First-principles data

At the r2SCAN with semicore states level, an O atom (bonded to 2 Ga and 1 Zn at 1.84 to 1.93 Å) in reduced-density amorphous InGaZnO4 (ρ = 5.24 g cm⁻³) (defect-free, quenched sample 1) (remark: such values missed their lab check; a learned potential made the glass) shows an electric quadrupole coupling constant C_Q of the O-17 nucleus of 4.65 MHz.